compound & space group & functional & result \\
\hline
Ca$_{2}$MnAl$_{2}$Si$_{3}$O$_{13}$ & P2$_{1}$/m, #11 & r2SCAN+U & density of states effective mass for electrons 11 m_e; N$_{c}$ at 300 K 9.2e+20 cm⁻³; CB1–CB2 separation within the CBM spin channel 0.02 eV; energy separation to the opposite-spin conduction band minimum 0.53 eV; hole effective mass m$_{h}$* 19 m_e; effective hole mass for density of states calculations 17 m_e \\
Sn$_{15}$Os$_{3}$O$_{14}$ & Cm, #8 & r2SCAN & density of states effective mass for electrons 1.0 m_e; N$_{c}$ at 300 K 2.6e+19 cm⁻³; energy separation to the next conduction band 0.48 eV; hole effective mass m$_{h}$* 2.9 m_e; effective hole mass for density of states calculations 4.9 m_e; valence band effective density of states N$_{v}$ at 300 K 2.7e+20 cm⁻³ \\
RaCeCuS$_{3}$ & Cmcm, #63 & r2SCAN+rVV10 & density of states effective mass for electrons 0.67 m_e; N$_{c}$ at 300 K 1.4e+19 cm⁻³; CB1–CB2 separation within the CBM spin channel 0.42 eV; effective hole mass for density of states calculations 30 m_e; valence band effective density of states N$_{v}$ at 300 K 4e+21 cm⁻³; energy offset ΔE to the next same-spin valence band 0.00 eV \\
LiBa$_{2}$ReN$_{4}$ & P2$_{1}$/m, #11 & r2SCAN & density of states effective mass for electrons 0.93 m_e; N$_{c}$ at 300 K 2.3e+19 cm⁻³; energy separation to the next conduction band 1.02 eV; hole effective mass m$_{h}$* 4.5 m_e; effective hole mass for density of states calculations 8.1 m_e; valence band effective density of states N$_{v}$ at 300 K 5.8e+20 cm⁻³ \\
Rb$_{2}$SiAs$_{2}$ & Ibam, #72 & r2SCAN+rVV10 & density of states effective mass for electrons 1.4 m_e; N$_{c}$ at 300 K 4.3e+19 cm⁻³; energy separation to the next conduction band 0.04 eV; hole effective mass m$_{h}$* 0.91 m_e; effective hole mass for density of states calculations 1.1 m_e; valence band effective density of states N$_{v}$ at 300 K 3e+19 cm⁻³ \\
Rb4ScNp3S8 & R-3m & r2SCAN+rVV10 & density of states effective mass for electrons 0.37 m_e; N$_{c}$ at 300 K 5.7e+18 cm⁻³; CB1–CB2 separation within the CBM spin channel 0.05 eV; energy separation to the opposite-spin conduction band minimum 0.33 eV; hole effective mass m$_{h}$* 1.3 m_e; effective hole mass for density of states calculations 1.7 m_e \\
Cs$_{2}$AgAlCl$_{6}$ & P$\bar{3}$m1, #164 & r2SCAN+rVV10 & density of states effective mass for electrons 0.42 m_e; N$_{c}$ at 300 K 6.9e+18 cm⁻³; energy separation to the next conduction band 0.58 eV; hole effective mass m$_{h}$* 7.8 m_e; effective hole mass for density of states calculations 16 m_e; valence band effective density of states N$_{v}$ at 300 K 1.5e+21 cm⁻³ \\
CsTlCo2Br8 & P-1 & r2SCAN+U+rVV10 & density of states effective mass for electrons 9.4 m_e; N$_{c}$ at 300 K 7.2e+20 cm⁻³; CB1–CB2 separation within the CBM spin channel 0.00 eV; hole effective mass m$_{h}$* 4.1 m_e; effective hole mass for density of states calculations 6.3 m_e; valence band effective density of states N$_{v}$ at 300 K 4e+20 cm⁻³ \\
Cu$_{4}$PbP$_{10}$ & R3m, #160 & r2SCAN & density of states effective mass for electrons 0.24 m_e; N$_{c}$ at 300 K 2.9e+18 cm⁻³; energy separation to the next conduction band 0.93 eV; hole effective mass m$_{h}$* 0.60 m_e; effective hole mass for density of states calculations 0.56 m_e; valence band effective density of states N$_{v}$ at 300 K 1e+19 cm⁻³ \\
C$_{16}$H$_{12}$N$_{6}$Pd & P2$_{1}$/c, #14 & r2SCAN+rVV10 & density of states effective mass for electrons 2.7 m_e; N$_{c}$ at 300 K 1.1e+20 cm⁻³; energy separation to the next conduction band 0.00 eV; hole effective mass m$_{h}$* 20 m_e; effective hole mass for density of states calculations 15 m_e; valence band effective density of states N$_{v}$ at 300 K 1.4e+21 cm⁻³ \\
MgV$_{2}$O$_{4}$ & I4$_{1}$/a, #88 & r2SCAN+U & density of states effective mass for electrons 9.7 m_e; N$_{c}$ at 300 K 7.6e+20 cm⁻³; CB1–CB2 separation within the CBM spin channel 0.00 eV; hole effective mass m$_{h}$* 5.2 m_e; effective hole mass for density of states calculations 7.3 m_e; valence band effective density of states N$_{v}$ at 300 K 4.9e+20 cm⁻³ \\
Zr$_{2}$CoRhSb$_{2}$ & Pm, #6 & r2SCAN & density of states effective mass for electrons 1.9 m_e; N$_{c}$ at 300 K 6.5e+19 cm⁻³; energy separation to the next conduction band 0.14 eV; hole effective mass m$_{h}$* 0.95 m_e; effective hole mass for density of states calculations 1.5 m_e; valence band effective density of states N$_{v}$ at 300 K 4.5e+19 cm⁻³ \\
ScCrI6 & P-31m & r2SCAN+U+rVV10 & density of states effective mass for electrons 14 m_e; N$_{c}$ at 300 K 1.3e+21 cm⁻³; CB1–CB2 separation within the CBM spin channel 0.00 eV; hole effective mass m$_{h}$* 1.3 m_e; effective hole mass for density of states calculations 2.0 m_e; valence band effective density of states N$_{v}$ at 300 K 6.8e+19 cm⁻³ \\
RbPbNbO4 & P21/m & r2SCAN & density of states effective mass for electrons 3.3 m_e; N$_{c}$ at 300 K 1.5e+20 cm⁻³; energy separation to the next conduction band 0.38 eV; hole effective mass m$_{h}$* 3.4 m_e; effective hole mass for density of states calculations 4.5 m_e; valence band effective density of states N$_{v}$ at 300 K 2.4e+20 cm⁻³ \\
AgHgS & C2/m & r2SCAN+rVV10 & density of states effective mass for electrons 0.44 m_e; N$_{c}$ at 300 K 7.3e+18 cm⁻³; energy separation to the next conduction band 0.06 eV; hole effective mass m$_{h}$* 0.80 m_e; effective hole mass for density of states calculations 2.7 m_e; valence band effective density of states N$_{v}$ at 300 K 1.1e+20 cm⁻³ \\
Na$_{2}$Ga$_{2}$Te$_{3}$ & C2/m, #12 & r2SCAN+rVV10 & density of states effective mass for electrons 1.5 m_e; N$_{c}$ at 300 K 4.4e+19 cm⁻³; energy separation to the next conduction band 0.06 eV; hole effective mass m$_{h}$* 0.84 m_e; effective hole mass for density of states calculations 2.0 m_e; valence band effective density of states N$_{v}$ at 300 K 6.9e+19 cm⁻³ \\
Ga8O5(BO4)(BO3)3 & Cm & r2SCAN & density of states effective mass for electrons 0.43 m_e; N$_{c}$ at 300 K 7e+18 cm⁻³; energy separation to the next conduction band 1.79 eV; hole effective mass m$_{h}$* 35 m_e; effective hole mass for density of states calculations 16 m_e; valence band effective density of states N$_{v}$ at 300 K 1.6e+21 cm⁻³ \\
Cs$_{2}$PaBr$_{5}$Cl & I4mm, #107 & r2SCAN+rVV10 & density of states effective mass for electrons 7.7 m_e; N$_{c}$ at 300 K 5.4e+20 cm⁻³; CB1–CB2 separation within the CBM spin channel 0.00 eV; energy separation to the opposite-spin conduction band minimum 0.48 eV; effective hole mass for density of states calculations 23 m_e; valence band effective density of states N$_{v}$ at 300 K 2.7e+21 cm⁻³ \\
Ca$_{2}$Bi$_{2}$Se$_{5}$ & P$\bar{3}$m1, #164 & r2SCAN+rVV10 & density of states effective mass for electrons 0.32 m_e; N$_{c}$ at 300 K 4.6e+18 cm⁻³; energy separation to the next conduction band 0.11 eV; hole effective mass m$_{h}$* 0.79 m_e; effective hole mass for density of states calculations 0.69 m_e; valence band effective density of states N$_{v}$ at 300 K 1.4e+19 cm⁻³ \\
KCu$_{2}$CrCl$_{8}$ & P$\bar{1}$, #2 & r2SCAN+U+rVV10 & density of states effective mass for electrons 15 m_e; N$_{c}$ at 300 K 1.5e+21 cm⁻³; CB1–CB2 separation within the CBM spin channel 0.02 eV; hole effective mass m$_{h}$* 4.5 m_e; effective hole mass for density of states calculations 7.1 m_e; valence band effective density of states N$_{v}$ at 300 K 4.7e+20 cm⁻³ \\
CuGa$_{5}$Te$_{8}$ & P$\bar{4}$2m, #111 & r2SCAN+rVV10 & density of states effective mass for electrons 0.37 m_e; N$_{c}$ at 300 K 5.7e+18 cm⁻³; energy separation to the next conduction band 0.00 eV; hole effective mass m$_{h}$* 0.62 m_e; effective hole mass for density of states calculations 2.7 m_e; valence band effective density of states N$_{v}$ at 300 K 1.1e+20 cm⁻³ \\
Rb$_{2}$LaUTe$_{4}$ & P2/m, #10 & r2SCAN+rVV10 & density of states effective mass for electrons 0.50 m_e; N$_{c}$ at 300 K 8.8e+18 cm⁻³; CB1–CB2 separation within the CBM spin channel 0.02 eV; energy separation to the opposite-spin conduction band minimum 0.21 eV; hole effective mass m$_{h}$* 4.6 m_e; effective hole mass for density of states calculations 3.0 m_e \\
K2AgSbCl6 & P-1 & r2SCAN+rVV10 & density of states effective mass for electrons 0.91 m_e; N$_{c}$ at 300 K 2.2e+19 cm⁻³; energy separation to the next conduction band 1.19 eV; hole effective mass m$_{h}$* 0.52 m_e; effective hole mass for density of states calculations 0.69 m_e; valence band effective density of states N$_{v}$ at 300 K 1.4e+19 cm⁻³ \\
BaZn3Sn4O12 & Im-3 & r2SCAN & density of states effective mass for electrons 0.24 m_e; N$_{c}$ at 300 K 2.9e+18 cm⁻³; energy separation to the next conduction band 4.84 eV; hole effective mass m$_{h}$* 7.1 m_e; effective hole mass for density of states calculations 27 m_e; valence band effective density of states N$_{v}$ at 300 K 3.6e+21 cm⁻³ \\